{"formula": "FeCo₉", "sg": "P6̄m2", "case": "at 3 GPa", "xc": "DFT (PBE)", "relative volume variation [%]": -1.420}
{"formula": "InSb", "case": "-2% biaxial strain in the (111) plane", "expt.": "unstrained InSb (zincblende, F-43m): band gap = 0.17 eV (300 K)", "xc": "DFT (PBE)", "computed energy gap [eV]": 0.00}
{"formula": "IrCoSi₂", "sg": "Pmn2₁", "xc": "LAK", "remark": "doubtful: it includes the strain energy of another functional's geometry", "ΔH_f [eV per atom]": -0.44}
{"formula": "SnSi4C5", "sg": "Cm", "case": "-0.5% uniaxial strain along [010]", "xc": "GFN1-xTB (tight binding)", "remark": "doubtful", "hole effective mass (harmonic mean over directions) [m_0]": 0.917}
{"formula": "EuAl₄", "sg": "I4/mmm", "xc": "DFT (PBEsol)", "remark": "without LO-TO splitting", "ω_max(Γ) [1/cm]": 402}
{"formula": "LaTi₂BiO₆", "sg": "R32", "xc": "WC", "remark": "doubtful: it includes the strain energy of another functional's geometry", "ΔH_f [eV per atom]": -2.70}
{"formula": "ZrNb₇N₈", "sg": "Cmmm", "xc": "WC", "computed energy gap [eV]": 0.00}
{"formula": "ordered Ge₀.₇₅Si₀.₂₅", "sg": "C2/m", "case": "-3% biaxial strain in the (001) plane", "xc": "Tersoff (force field)", "lowest Γ-point phonon frequency excluding acoustic modes (imaginary reported as negative) [1/cm]": 111.0}